{"compound": "amorphous SiO2 with 4.1 OH per 100 Å² of surface", "system": "methoxo(methyl)bis(methylcyclopentadienyl)hafnium adsorbed on a full inhibitor layer of trimethoxy(propyl)silane (bound by Si(nPr)(OMe)3 + H* → SiC5H13O2* + CH4O; 2.8 per nm²), simulation cell cross-section 1.45 nm²", "method": "HSE06-D3(BJ)//r2SCAN+rVV10", "remark": "not checked against measurements; one patch of a glass that a learned potential made; the slab has a lower form", "molecular adsorption energy (negative if bound) [eV]": -0.75}
{"compound": "bare Ru(0001) slab", "system": "bis(cyclopentadienyl)cobalt adsorbed, simulation cell cross-section 1.01 nm²", "method": "rev-vdW-DF2//r2SCAN+rVV10", "remark": "this method missed its lab check on desorption", "molecular adsorption energy (negative if bound) [eV]": -1.66}